Simulation summary

CaGe2Se4Sr (P2/m, no. 10), (001)-plane biaxial strain: +2.4% / PET-OMat-S (machine-learned potential) / strain energy per atom 7.372 meV per atom / direction-averaged in-plane stress σip (positive for tension) 1.820 GPa
Ba2LaNbO6 (I4/m, no. 87), -1.6% [100] uniaxial strain / r2SCAN / strain energy per atom 1.672 meV per atom / stress along the uniaxial loading direction (positive for tension) -2.078 GPa
CdHgSe3Zn (Cc, no. 9), -1% [010] uniaxial strain / r2SCAN+D3(BJ)-ATM / strain energy per atom 0.435 meV per atom / stress along the uniaxial loading direction (positive for tension) -0.525 GPa
palladium selenite (P21/m, no. 11), (001)-plane biaxial strain: -2.4% / LDA / strain energy per atom 2.467 meV per atom / direction-averaged in-plane stress σip (positive for tension) -1.034 GPa
magnetite (Fe3O4) (Fd-3m), -1.5% uniaxial strain along [001] / SevenNet-0 (machine-learned potential) / strain energy per atom 0.619 meV per atom / stress along the uniaxial loading direction (positive for tension) -1.156 GPa
ScGaN2 (P2/m), -1.2% biaxial strain in the (100) plane / PBEsol / strain energy per atom 4.261 meV per atom / direction-averaged in-plane stress σip (positive for tension) -5.614 GPa
Al2PAs (R3m), +1.5% biaxial strain in the (0001) plane / PET-OMat-S+D3(BJ) (machine-learned potential) / strain energy per atom 5.212 meV per atom / direction-averaged in-plane stress σip (positive for tension) 2.521 GPa
Au (Fm-3m), +0.75% uniaxial strain along [111] / EAM (force field) / strain energy per atom 0.365 meV per atom / stress along the uniaxial loading direction (positive for tension) 0.920 GPa
Ca3OSi (Imma, no. 74), (001)-plane biaxial strain: -1% / r2SCAN / strain energy per atom 1.973 meV per atom / direction-averaged in-plane stress σip (positive for tension) -1.545 GPa
wurtzite indium nitride (P63mc, no. 186), +1.5% [1-100] uniaxial strain / PBEsol+D3 / strain energy per atom 1.429 meV per atom / stress along the uniaxial loading direction (positive for tension) 2.014 GPa
HfMg2N4Zr (P2/m, no. 10), ε_biax = +3.6% in the (010) plane, all other strains zero / MS1 / strain energy per atom 38.52 meV per atom / direction-averaged in-plane stress σip (positive for tension) 14.64 GPa
Mg2Cd3Se5 (R-3m), +1.8% shear strain between [1-100] and [11-20] / PBEsol / strain energy per atom 0.811 meV per atom / τ 0.670 GPa
CdZnSSe (R3m), -4.5% uniaxial strain along [0001] / r2SCAN / strain energy per atom 13.84 meV per atom / stress along the uniaxial loading direction (positive for tension) -3.835 GPa
FeV (Pm-3m), -3% biaxial strain in the (001) plane, other dimensions held / LDA (remark: doubtful) / strain energy per atom 36.88 meV per atom
Br4Cl2InRbSn (C2, no. 5), (001)-plane biaxial strain: -0.8% / LDA / strain energy per atom 0.320 meV per atom / direction-averaged in-plane stress σip (positive for tension) -0.181 GPa
Pd3Si2 (R-3m), -2.4% biaxial strain in the (0001) plane / HSE06 (remark: doubtful) / strain energy per atom 13.91 meV per atom
GaIn5P4Sb2 (C222, no. 21), uniaxially strained by +1% along [010], zero transverse strain / PBEsol / strain energy per atom 0.693 meV per atom / stress along the uniaxial loading direction (positive for tension) 0.818 GPa
bismuth oxyselenide (I4/mmm, no. 139), [001]–[110] shear strain: +1.5% / PBEsol / strain energy per atom 0.243 meV per atom / τ 0.287 GPa
B1 cadmium sulfide, +0.5% [111] uniaxial strain / PBEsol / strain energy per atom 0.133 meV per atom / stress along the uniaxial loading direction (positive for tension) 0.452 GPa
hafnium silicate (I41/amd, no. 141), -2% [110] uniaxial strain / r2SCAN / strain energy per atom 2.317 meV per atom / stress along the uniaxial loading direction (positive for tension) -3.412 GPa
AlCo4GeIn2 (Pmmm, no. 47), ε_biax = +4.5% in the (001) plane, all other strains zero / CHGNet 0.3.0 (machine-learned potential) / strain energy per atom 46.69 meV per atom / direction-averaged in-plane stress σip (positive for tension) 11.16 GPa
Cs3F4Tl (R3m, no. 160), ε_biax = +2% in the (0001) plane, all other strains zero / optB88-vdW / strain energy per atom 3.892 meV per atom / direction-averaged in-plane stress σip (positive for tension) 1.213 GPa
thortveitite (Sc2Si2O7) (C2/m), -2.4% biaxial strain in the (001) plane / PBEsol / strain energy per atom 10.02 meV per atom / direction-averaged in-plane stress σip (positive for tension) -5.937 GPa
AgSn2 (Fm-3m, no. 225), (111)-plane biaxial strain: +1.6% / MS-B86bl (remark: doubtful) / strain energy per atom 1.539 meV per atom
indium monotelluride (Fm-3m, no. 225), (111)-plane biaxial strain: +2.4% / PBEsol (remark: doubtful) / strain energy per atom 6.310 meV per atom
InN6Y5 (P2/m, no. 10), ε_biax = +2.4% in the (010) plane, all other strains zero / PET-OMat-S (machine-learned potential) / strain energy per atom 17.85 meV per atom / direction-averaged in-plane stress σip (positive for tension) 7.935 GPa
Al2MgO6Ti (R3, no. 146), uniaxially strained by -3.6% along [0001], zero transverse strain / r2SCAN / strain energy per atom 14.19 meV per atom / stress along the uniaxial loading direction (positive for tension) -13.83 GPa
BeCd2ZnS4 (R3m), +2.4% uniaxial strain along [11-20] / PBEsol / strain energy per atom 2.207 meV per atom / stress along the uniaxial loading direction (positive for tension) 1.424 GPa
CuInSSe (I212121, no. 24), -0.75% [001] uniaxial strain / r2SCAN+SOC / strain energy per atom 0.173 meV per atom / stress along the uniaxial loading direction (positive for tension) -0.319 GPa
Sb4Se3 (R-3m, no. 166), -1% [1-100] uniaxial strain / rev-vdW-DF2 / strain energy per atom 0.504 meV per atom / stress along the uniaxial loading direction (positive for tension) -0.538 GPa
HgB2C8N8 (P-3m1), +3% biaxial strain in the (0001) plane / PET-MAD-S 1.6+D3(BJ) (machine-learned potential) / strain energy per atom 3.530 meV per atom / direction-averaged in-plane stress σip (positive for tension) 1.203 GPa
C2HfSi (P3m1, no. 156), uniaxially strained by +1% along [0001], zero transverse strain / OFR2 / strain energy per atom 0.839 meV per atom / stress along the uniaxial loading direction (positive for tension) 2.519 GPa